Relaxed structures from a DFT study of Hf on Si's site near the interface of orthorhombic Hf0.5Zr0.5O2(100) on amorphous SiO2

They can include metastable forms and reference structures, such as a clean host or a free molecule. Learned potentials proposed many of the starting structures, and made any amorphous part.

A periodic cell (Hf25O174Si37Zr25), relaxed in r2SCAN:
261
Lattice="11.3069 0 0 0.0483 11.343 0 0 0 25.8547" pbc="T T T"
O 0.583 0.852 0.022
O 9.717 7.453 0.02
O 5.073 7.613 0.112
O 7.382 8.928 0.124
O 6.737 0.972 0.154
O 11.322 9.819 0.169
O 9.358 1.677 0.272
O 5.02 4.057 0.319
O 2.611 10.832 0.255
O 0.584 6.298 0.431
Hf 3.631 9.062 0.823
Hf 1.644 4.799 1.001
Zr 4.595 5.782 1.115
Zr 0.058 7.944 1.241
Zr 2.293 1.399 1.309
Hf 5.912 2.729 1.343
Hf 8.029 7.324 1.303
Zr 6.71 10.613 1.297
Hf 10.397 0.329 1.416
Zr 9.227 3.704 1.352
O 4.267 1.546 1.658
O 11.175 3.782 1.841
O 1.947 8.548 1.85
O 8.694 10.705 1.789
O 6.5 6.202 1.991
O 5.051 10.069 2.341
O 0.655 1.05 2.529
O 2.957 5.474 2.497
O 8.831 5.502 2.543
O 9.682 7.867 2.514
O 2.127 3.115 2.62
O 7.533 3.278 2.573
O 4.186 7.739 2.568
O 6.447 0.934 2.781
O 7.301 8.779 2.819
O 10.936 10.153 2.803
O 9.657 1.833 2.937
O 5.18 4.049 2.977
O 0.584 6.592 3.02
O 2.804 11.252 2.973
Zr 4.579 0.543 3.645
Zr 2.414 7.383 3.61
Zr 0.221 2.844 3.662
Zr 6.963 5.101 3.667
Zr 9.169 9.629 3.685
Hf 5.567 8.565 3.911
Hf 3.422 4.062 4.04
Hf 10.171 6.327 4.005
Hf 7.896 1.79 4.076
Hf 1.134 10.871 4.058
O 10.311 4.27 4.495
O 5.774 6.546 4.52
O 3.619 2.05 4.597
O 1.335 8.862 4.557
O 8.125 11.109 4.559
O 5.025 10.331 4.981
O 0.459 1.27 5.074
O 7.251 3.535 5.126
O 2.738 5.819 5.061
O 9.534 8.07 5.054
O 8.399 5.819 5.226
O 3.898 8.101 5.236
O 1.646 3.546 5.265
O 10.685 10.347 5.346
O 6.177 1.264 5.386
O 6.961 8.81 5.602
O 9.191 2.026 5.739
O 4.681 4.284 5.747
O 0.129 6.515 5.728
O 2.478 11.115 5.722
Zr 2.307 1.81 6.325
Zr 9.074 4.085 6.313
Zr 4.553 6.356 6.288
Zr 0.055 8.602 6.3
Zr 6.847 10.85 6.294
Hf 8.082 7.427 6.602
Hf 3.614 9.687 6.613
Hf 10.342 0.622 6.652
Hf 5.834 2.878 6.693
Hf 1.322 5.145 6.651
O 6.407 6.247 7.134
O 1.91 8.56 7.145
O 10.924 3.978 7.176
O 8.653 10.85 7.204
O 4.113 1.76 7.253
O 0.814 1.121 7.637
O 9.856 7.956 7.65
O 5.374 10.236 7.648
O 7.614 3.428 7.748
O 3.106 5.664 7.681
O 8.762 5.691 7.851
O 4.266 7.982 7.859
O 11.015 10.21 7.871
O 6.506 1.164 8.02
O 1.968 3.399 7.966
O 0.732 6.279 8.349
O 7.481 8.589 8.299
O 9.75 1.754 8.44
O 5.227 3.971 8.444
O 3.047 10.813 8.388
Zr 6.933 5.222 8.938
Zr 2.499 7.429 8.891
Zr 9.199 9.743 8.916
Zr 4.733 0.638 8.995
Zr 0.164 2.888 8.978
Hf 10.196 6.424 9.193
Hf 1.203 10.839 9.169
Hf 5.685 8.708 9.298
Hf 7.917 1.932 9.377
Hf 3.41 4.037 9.369
O 5.692 6.62 9.695
O 1.21 8.776 9.656
O 10.301 4.362 9.839
O 3.516 1.975 10.014
O 8.266 11.284 9.981
O 0.601 1.22 10.159
O 9.61 8.156 10.243
O 2.725 5.824 10.27
O 5.148 10.454 10.28
O 7.298 3.708 10.441
O 8.408 5.986 10.421
O 10.7 10.385 10.389
O 3.888 8.203 10.544
O 6.179 1.456 10.666
O 1.59 3.551 10.66
O 7.044 8.954 10.928
O 11.312 6.548 11.033
O 4.661 4.299 11.07
O 2.259 10.849 11.136
O 9.168 2.215 11.171
Zr 9.048 4.287 11.525
Zr 4.463 6.404 11.466
Zr 0.158 8.671 11.453
Zr 2.178 1.564 11.553
Hf 10.034 0.434 11.698
Zr 6.772 10.963 11.701
Hf 1.236 5.278 11.885
Hf 8.261 7.578 11.856
Hf 5.911 3.045 12.14
O 6.403 6.406 12.164
O 1.855 8.229 12.292
Hf 3.38 9.516 12.295
O 10.871 4.001 12.572
O 8.504 11.105 12.606
O 0.279 1.501 12.674
O 3.022 5.811 12.858
O 9.923 8.211 12.903
O 11.05 10.348 12.948
O 3.503 1.004 12.975
O 8.792 5.834 13.016
O 5.192 10.385 13.088
O 6.113 1.268 13.18
O 7.459 3.831 13.247
O 4.629 7.767 13.184
O 1.925 3.287 13.294
Si 0.309 2.894 13.473
O 7.306 8.328 13.536
O 4.563 3.442 13.608
Si 6.122 7.275 13.577
Si 4.814 0.489 13.8
O 0.817 5.869 13.811
Si 10.414 9.305 14.023
Si 7.816 5.177 14.161
O 2.749 9.879 14.163
Si 3.193 3.516 14.415
Si 2.302 6.13 14.351
O 6.5 6.061 14.627
O 0.375 8.732 14.831
O 11.158 2.709 14.961
O 9.309 9.665 15.141
O 2.91 4.891 15.209
O 2.596 7.452 15.203
Si 1.946 8.942 15.187
O 4.753 0.602 15.427
O 2.91 2.351 15.505
O 8.694 4.973 15.497
O 0.489 0.337 16.126
Si 11.199 1.82 16.31
Si 4.141 1.782 16.386
O 9.589 7.357 16.393
O 5.184 3.035 16.523
Si 9.355 8.955 16.608
O 9.645 1.664 16.717
Si 9.446 5.776 16.7
O 1.898 9.552 16.705
O 10.844 5.022 17.004
Si 0.679 10.475 17.228
O 0.688 2.7 17.411
O 7.952 9.2 17.397
O 10.591 9.641 17.42
O 7.577 3.038 17.526
Si 6.075 3.54 17.777
O 3.671 1.383 17.893
Si 8.859 2.219 18.012
O 6.105 5.152 18.015
Si 11.216 3.923 18.15
O 8.665 5.6 18.09
O 0.989 11.186 18.647
O 8.348 0.933 18.83
O 9.895 3.201 18.808
Si 7.311 5.823 18.908
Si 7.317 8.97 18.878
O 5.481 2.796 19.085
O 5.773 9.394 19.131
O 0.854 4.619 19.229
O 7.293 7.396 19.199
Si 4.16 1.902 19.372
O 3.345 9.056 19.922
O 8.203 9.847 19.916
O 1.564 7.084 19.98
Si 8.673 0.02 20.115
Si 0.503 10.916 20.164
O 4.554 0.646 20.28
O 3.14 2.744 20.327
O 7.328 5.02 20.299
O 10.244 0.002 20.386
Si 1.265 5.579 20.444
Si 4.88 9.037 20.447
O 0.711 9.364 20.491
Si 2.033 8.462 20.678
O 2.655 5.141 21.112
O 5.263 7.607 21.133
O 1.332 0.421 21.204
O 7.973 0.747 21.352
O 5.042 4.117 21.407
Si 3.48 3.833 21.509
Si 6.561 4.568 21.642
O 0.102 5.495 21.556
O 5.176 10.052 21.689
Si 4.707 0.251 21.846
O 7.375 3.282 22.183
O 2.471 8.485 22.229
Si 7.303 1.693 22.443
O 5.777 1.195 22.6
O 3.384 0.403 22.746
Si 1.777 0.471 22.742
O 6.469 5.829 22.651
Si 5.468 7.103 22.671
O 3.104 3.476 23.049
Si 0.167 5.678 23.165
O 4.028 6.77 23.334
O 1.227 1.825 23.402
O 9.971 6.148 23.55
O 1.28 6.748 23.581
Si 2.64 7.605 23.601
O 6.19 8.254 23.582
O 1.223 10.654 23.712
O 8.134 1.448 23.805
O 0.65 4.298 23.876
Si 1.817 3.191 24.01
O 2.722 8.506 24.934
Si 9.251 6.129 24.999
Si 6.016 8.642 25.118
Si 7.955 1.829 25.335
Si 1.155 10.733 25.321
O 7.687 6.295 25.376
O 5.266 10.035 25.544
O 2.121 3.054 25.632
O 9.747 4.747 25.665
O 7.506 3.289 25.842
O 3.033 5.709 25.808

A periodic cell (Hf51O348Si73Zr50, charge +4, net moment 2 μB), relaxed in HSE06:
522
Lattice="11.3553 11.343 0 -11.2586 11.343 0 0 0 25.8547" pbc="T T T"
O -1.585 19.34 0.004
O -0.056 21.578 0.033
O -2.314 5.619 0.132
O -1.674 8.012 0.102
O -0.033 10.06 0.103
O 2.924 17.302 0.104
O 0.229 6.498 0.178
O -6.34 7.577 0.183
O 4.647 7.766 0.215
O -4.501 12.4 0.158
O 6.787 12.407 0.213
O -4.04 8.775 0.286
O 7.143 8.795 0.317
O -8.811 10.832 0.266
O 2.477 10.796 0.288
O -1.917 13.172 0.347
O 9.358 13.28 0.259
O -6.097 15.653 0.301
O 0.399 18.139 0.288
O 4.83 15.387 0.402
Hf -7.743 9.111 0.876
Zr 2.424 13.167 0.943
Zr -2.121 15.469 0.942
Hf 1.137 16.313 0.929
Hf 1.361 5.001 1.129
Zr 4.662 5.921 1.23
Zr 0.016 19.919 1.216
Zr -2.279 3.935 1.295
Zr 0.029 8.425 1.334
Zr -4.497 10.684 1.284
Zr 6.836 10.692 1.312
Zr -8.787 12.733 1.323
Hf -5.283 14.205 1.296
Zr 4.658 17.107 1.281
Hf 3.654 9.519 1.373
Hf 10.459 11.932 1.389
Hf 5.866 14.081 1.386
Hf -3.031 18.747 1.402
Hf -3.154 7.341 1.506
Hf -0.801 11.856 1.467
O -0.342 3.962 1.743
O 1.981 8.357 1.655
O 8.775 10.772 1.714
O -4.741 6.118 1.823
O -2.537 10.696 1.778
O 4.237 12.865 1.802
O -6.897 13.088 1.838
O -0.347 15.081 1.853
O -4.717 17.665 1.872
O 1.914 19.89 1.861
O 3.012 5.571 2.389
O -6.028 10.157 2.435
O -3.582 14.708 2.412
O 2.048 14.732 2.429
O 0.747 1.114 2.495
O 2.005 3.312 2.457
O 5.34 10.103 2.497
O 0.983 12.383 2.476
O 7.594 14.665 2.529
O -7.165 7.93 2.605
O -1.47 7.876 2.605
O 3.19 16.941 2.62
O -2.405 16.979 2.584
O -1.369 19.285 2.568
O -2.533 5.585 2.724
O -0.268 10.131 2.695
O -4.71 12.371 2.727
O -0.274 21.596 2.69
O 4.177 7.894 2.754
O 6.486 12.367 2.778
O -1.612 1.874 2.939
O 0.648 6.365 2.852
O -8.378 11.22 2.904
O -6.009 15.537 2.914
O 0.736 17.569 2.904
O -3.863 8.643 2.954
O 7.498 8.742 2.971
O 3.011 10.672 3.025
O 5.258 15.409 2.975
O -1.45 12.945 3.097
Zr 0.218 2.885 3.632
Zr 0.292 14.192 3.621
Zr 2.454 18.691 3.604
Zr 2.421 7.354 3.653
Zr -2.067 9.691 3.749
Zr -6.543 11.949 3.664
Zr 4.66 11.885 3.717
Zr -4.2 16.495 3.656
Zr -4.354 5.122 3.75
Zr 9.257 9.684 3.758
Hf 3.452 4.08 3.975
Hf -5.712 8.639 3.969
Hf 5.694 8.588 4.04
Hf -10.092 10.917 4.013
Hf 1.226 10.9 4.027
Hf -3.283 13.175 4.021
Hf 3.429 15.451 4.024
Hf -0.959 17.652 4.023
Hf -1.05 6.328 4.069
Hf 7.961 13.166 4.078
O -0.948 4.285 4.505
O -5.515 6.582 4.454
O 5.879 6.565 4.508
O 1.278 8.809 4.451
O -3.197 11.112 4.532
O 8.136 11.147 4.533
O -7.669 13.426 4.493
O 3.549 13.361 4.466
O -0.91 15.599 4.503
O 1.337 20.201 4.478
O 0.482 1.329 5.001
O 2.795 5.818 4.988
O -6.276 10.386 5.024
O 0.548 12.643 5.041
O -3.967 14.926 5.024
O -1.752 8.106 5.076
O 5.069 10.35 5.065
O 7.322 14.912 5.099
O 2.793 17.191 5.098
O -1.674 19.451 5.06
O 1.679 3.578 5.205
O -7.377 8.116 5.239
O 1.716 14.911 5.226
O -2.772 17.182 5.227
O -2.843 5.83 5.275
O 3.965 8.085 5.311
O -0.569 10.382 5.261
O 6.214 12.644 5.344
O -5.06 12.652 5.313
O -0.527 21.746 5.279
O -4.356 8.852 5.643
O 0.234 6.568 5.669
O 7.013 8.865 5.677
O -8.826 11.138 5.67
O 2.502 11.118 5.681
O -2.086 13.389 5.742
O 9.243 13.402 5.719
O -6.561 15.639 5.672
O 4.742 15.644 5.68
O 0.255 17.912 5.687
Zr 4.589 6.351 6.306
Zr 0.066 8.645 6.303
Zr -4.451 10.903 6.308
Zr 6.854 10.909 6.336
Zr -8.943 13.183 6.29
Zr 2.341 13.169 6.309
Zr -2.158 15.442 6.313
Zr 4.595 17.724 6.298
Zr 0.128 19.994 6.285
Zr -2.221 4.101 6.352
Hf -3.218 7.455 6.622
Hf -7.671 9.718 6.622
Hf 3.649 9.697 6.646
Hf -0.905 11.998 6.633
Hf 10.403 12.002 6.639
Hf -3.126 18.782 6.62
Hf 1.352 5.15 6.653
Hf -5.414 14.252 6.666
Hf 5.871 14.254 6.696
Hf 1.397 16.503 6.663
O -4.904 6.261 7.098
O 1.908 8.604 7.117
O -4.833 17.625 7.121
O 1.967 19.952 7.121
O -0.367 4.032 7.157
O -2.634 10.858 7.168
O 8.677 10.88 7.188
O -7.13 13.126 7.184
O 4.167 13.118 7.192
O -0.323 15.361 7.16
O 0.829 1.164 7.562
O 3.116 5.707 7.63
O -1.415 7.97 7.631
O -5.905 10.263 7.648
O 0.872 12.49 7.592
O -1.354 19.323 7.638
O 5.411 10.254 7.668
O -3.646 14.807 7.699
O 7.664 14.798 7.722
O 3.181 17.034 7.672
O -7.046 8.014 7.846
O -0.286 10.241 7.825
O -2.492 17.06 7.847
O -0.23 21.591 7.826
O 1.983 3.431 7.928
O -2.559 5.717 7.861
O 4.256 8.011 7.892
O 2.022 14.764 7.932
O -4.746 12.536 7.969
O 6.56 12.529 7.979
O 0.746 6.3 8.312
O -3.798 8.607 8.306
O 7.526 8.602 8.318
O -8.238 10.866 8.343
O 0.802 17.65 8.32
O -1.535 1.806 8.396
O 3.065 10.855 8.363
O -1.491 13.135 8.397
O 5.276 15.334 8.407
O -6.031 15.354 8.387
Zr -4.379 5.242 8.934
Zr 2.494 7.45 8.894
Zr -2.092 9.762 8.903
Zr 9.227 9.756 8.903
Zr -4.32 16.587 8.933
Zr 2.55 18.798 8.886
Zr 0.184 2.913 8.961
Zr -6.509 12.008 8.972
Zr 4.793 12 8.986
Zr 0.22 14.253 8.964
Hf -10.079 10.844 9.145
Hf -1.098 6.435 9.192
Hf 1.218 10.844 9.158
Hf -1.045 17.783 9.193
Hf -5.612 8.735 9.299
Hf 5.707 8.719 9.312
Hf 3.426 4.046 9.377
Hf -3.328 13.294 9.362
Hf 7.981 13.29 9.369
Hf 3.459 15.391 9.373
O 1.21 8.791 9.642
O 1.267 20.138 9.637
O -5.6 6.646 9.671
O 5.709 6.633 9.688
O -0.991 4.377 9.819
O -0.944 15.727 9.812
O -3.002 11.308 9.956
O 8.321 11.306 9.975
O -7.707 13.34 9.99
O 3.588 13.332 10
O 0.668 1.248 10.062
O 0.685 12.587 10.096
O 2.738 5.848 10.237
O -1.71 8.178 10.217
O -6.152 10.499 10.248
O 5.167 10.488 10.249
O 2.781 17.195 10.242
O -1.65 19.526 10.23
O -2.894 5.992 10.405
O -0.593 10.403 10.357
O -3.955 15.074 10.396
O 7.351 15.069 10.399
O -2.838 17.341 10.408
O -0.53 21.751 10.358
O -7.412 8.223 10.521
O 1.622 3.566 10.64
O 3.898 8.219 10.556
O -5.058 12.82 10.642
O 6.248 12.811 10.627
O 1.666 14.911 10.626
O -4.28 8.998 10.921
O 7.037 8.985 10.936
O 0.012 6.58 10.999
O -6.589 15.676 11.042
O 4.721 15.68 11.031
O 0.071 17.928 10.996
O -2.143 2.235 11.133
O -9.027 10.871 11.102
O 2.26 10.867 11.112
O -2.086 13.588 11.119
Zr 0.121 8.691 11.448
Zr 4.499 17.774 11.442
Zr 0.187 20.036 11.441
Zr -2.277 4.304 11.504
Zr 4.452 6.43 11.464
Zr -9.074 12.903 11.521
Zr 2.222 12.907 11.529
Zr -2.223 15.649 11.499
Zr -4.584 10.994 11.707
Zr 6.734 10.978 11.698
Hf -1.274 11.785 11.663
Hf 10.019 11.767 11.668
Hf -3.083 7.587 11.831
Hf 1.22 5.296 11.872
Hf 1.284 16.644 11.859
Hf -3.017 18.929 11.854
O -4.931 6.42 12.139
Hf -5.37 14.414 12.14
Hf 5.942 14.404 12.117
O 6.382 6.419 12.154
O 1.809 8.262 12.275
Hf -7.949 9.526 12.32
Hf 3.338 9.526 12.331
O 1.879 19.603 12.266
O 0.289 1.505 12.532
O -0.446 4.02 12.499
O -0.378 15.373 12.474
O 8.45 11.138 12.598
O -2.865 11.179 12.584
O 0.32 12.858 12.586
O 2.989 5.857 12.837
O 3.066 17.18 12.829
O -1.429 8.216 12.863
O -0.362 10.358 12.926
O -1.342 19.547 12.876
O -0.279 21.696 12.93
O -2.541 5.835 12.99
O 3.512 12.338 12.965
O -7.809 12.356 12.989
O -2.477 17.171 12.999
O -6.145 10.427 13.096
O 5.165 10.402 13.075
O 6.117 12.624 13.134
O -6.696 7.787 13.152
O 4.615 7.767 13.194
O -5.208 12.645 13.165
O -3.81 15.185 13.214
O 7.488 15.188 13.205
O 1.851 3.293 13.335
O 1.939 14.628 13.288
Si 0.244 2.867 13.382
Si 0.32 14.249 13.389
O -4.032 8.333 13.505
O 7.293 8.321 13.527
Si -5.21 7.282 13.556
Si 6.109 7.273 13.577
O -6.759 14.809 13.568
O 4.573 14.784 13.555
O 0.787 5.89 13.775
Si -6.493 11.87 13.82
Si 4.832 11.85 13.786
O 0.865 17.216 13.774
Si -1.004 9.317 14.008
Si -0.885 20.639 14.015
Si -3.516 5.185 14.138
O -8.584 9.88 14.173
O 2.677 9.894 14.171
Si -3.445 16.519 14.153
Si 2.257 6.179 14.337
Si 2.341 17.485 14.328
Si 3.149 3.552 14.414
Si 3.22 14.866 14.393
O -4.835 6.065 14.595
O -4.762 17.397 14.612
O -0.484 2.542 14.735
O 0.268 8.762 14.809
O -0.314 14.072 14.805
O 0.392 20.081 14.809
O -2.16 9.627 15.09
O 9.247 9.604 15.124
O 2.883 4.943 15.182
O 2.484 7.502 15.215
Si 1.828 8.995 15.196
O 2.955 16.247 15.173
O 2.612 18.804 15.191
Si 1.955 20.289 15.19
O 4.8 11.967 15.407
O -2.657 4.976 15.481
O -6.537 12.004 15.45
O 2.973 13.718 15.498
O -8.352 13.751 15.526
O -2.581 16.297 15.493
O -10.926 11.57 15.929
O 0.238 11.667 15.888
Si -0.3 1.693 16.098
Si -0.281 13.169 16.141
O -1.87 7.368 16.395
Si 4.196 13.142 16.378
Si -7.148 13.178 16.428
O -1.716 18.664 16.41
O 5.255 14.375 16.545
Si -2.168 8.956 16.581
O -1.826 13.089 16.588
O -6.103 14.42 16.593
Si -1.975 20.256 16.6
Si -1.91 5.783 16.685
O -9.478 9.569 16.703
O 1.703 9.684 16.677
O 9.576 12.86 16.692
Si -1.828 17.085 16.709
O -0.469 5.078 16.934
O 0.608 2.64 17.028
O -0.421 16.364 17.033
Si 0.41 10.575 17.098
Si 0.615 21.825 17.141
O 0.611 14.002 17.198
O 7.884 9.129 17.411
O -3.585 9.169 17.388
O -0.934 9.679 17.352
O -0.747 20.968 17.393
O 7.666 14.394 17.525
O -3.811 14.287 17.754
Si 6.156 14.84 17.802
Si -0.02 3.844 17.89
O 3.724 12.731 17.88
Si -5.26 14.937 17.867
O -7.626 12.796 17.955
Si -2.46 13.49 18.012
Si 8.926 13.54 17.999
O -2.633 5.57 18.098
Si -0.093 15.159 18.079
O 6.162 16.433 18.124
O -5.153 16.545 18.074
O -2.601 16.856 18.095
O 0.523 11.544 18.417
O -10.489 11.363 18.487
O -1.293 3.164 18.667
O 1.182 4.336 18.847
O -2.768 12.126 18.796
O -1.395 14.452 18.765
Si -4.279 8.896 18.852
Si 7.335 8.903 18.925
O 8.396 12.352 18.933
Si -3.964 5.785 18.95
Si -3.903 17.132 18.963
O 5.613 14.032 19.091
O -4.048 7.355 19.212
O -5.884 9.057 19.168
O -5.963 14.331 19.194
O 5.768 9.181 19.265
O 0.854 15.664 19.258
O -3.81 18.689 19.312
O 1.731 6.917 19.389
Si -7.119 13.247 19.449
Si 4.282 13.16 19.356
O 1.1 9.47 19.505
O 1.371 18.23 19.671
O -3.567 9.883 19.915
O 8.206 9.862 19.892
Si 0.395 10.865 19.878
Si 1.421 5.442 19.965
Si -10.857 10.956 20.008
O 0.647 20.71 20.024
Si -2.619 11.17 20.071
Si 1.892 8.3 20.225
Si 8.713 11.367 20.157
O 4.671 11.828 20.161
O -6.581 11.945 20.209
O -1.131 10.627 20.303
O -3.926 16.293 20.34
Si 1.255 16.761 20.337
O -3.828 5.068 20.386
O 3.429 8.707 20.352
O 10.285 11.379 20.448
O 3.336 13.985 20.403
O -8.214 8.704 20.468
Si -6.61 8.779 20.607
O -8.051 13.966 20.636
Si 1.605 19.557 20.561
Si 4.992 8.848 20.651
O 2.7 5.111 20.931
O 0.117 5.486 20.928
O 2.698 16.435 20.958
O -9.882 11.672 21.077
O 1.069 11.676 21.093
O -6.07 7.435 21.34
O -3.005 12.062 21.345
O 5.137 15.66 21.251
O 5.475 7.475 21.377
O 7.983 11.985 21.436
Si 3.617 15.221 21.441
Si 3.536 3.911 21.564
Si 6.662 15.918 21.647
O 0.22 16.843 21.594
O 1.141 8.187 21.661
O -6.23 9.927 21.692
Si 4.731 11.509 21.746
O -6.167 15.518 21.658
Si -4.57 15.835 21.73
O 5.256 9.987 21.777
Si -6.475 11.504 21.768
O 7.358 14.554 22.139
O 1.08 19.265 22.074
O -3.83 14.488 22.185
Hf 0.204 6.687 22.422
O 3.289 11.618 22.426
Si -3.812 12.896 22.422
Si 7.259 12.981 22.435
Si 1.714 11.902 22.545
O -5.311 12.32 22.525
O 5.717 12.516 22.543
O -7.801 11.83 22.618
Si -9.398 11.949 22.572
O -4.746 5.72 22.804
O -4.471 17.062 22.797
Si 0.479 17.925 22.776
Si 5.695 6.908 22.864
Si -5.793 6.958 22.857
O 3.383 14.959 23.034
O 1.433 2.077 23.133
O 1.425 13.382 23.137
O 3.077 3.979 23.315
O 1.656 6.105 23.487
O 4.311 6.298 23.455
O 3.211 8.95 23.572
O 4.186 17.929 23.61
O -1.279 6.617 23.709
O -5.082 8.142 23.741
O -10.036 10.909 23.652
O 1.139 10.864 23.677
O -0.857 18.086 23.668
O -3.033 12.669 23.825
O 8.068 12.813 23.832
O 1.659 17.48 23.783
O 6.121 8.106 23.871
Si 3.033 5.57 24.055
Si 2.512 14.132 24.117
Si 2.069 2.909 24.37
O 2.45 8.555 24.395
Si 2.891 18.173 24.565
O 3.31 13.037 24.986
O 2.743 19.714 25.053
O 1.151 3.898 25.225
Si -5.375 8.61 25.233
Si -10.174 11.065 25.233
Si -1.235 6.606 25.285
Si 5.758 8.677 25.319
Si 1.115 10.993 25.275
Si -3.257 13.192 25.303
Si 7.933 13.298 25.324
Si -1.068 17.796 25.26
O -8.201 13.486 25.352
O 1.856 14.867 25.478
O -0.572 16.15 25.529
O -6.064 10.032 25.616
O -3.72 14.712 25.603
O 2.989 5.626 25.665
O 5.177 10.143 25.73
O 0.637 1.176 25.832
O 0.614 12.442 25.824
O 7.442 14.766 25.792
O -2.607 17.246 25.837
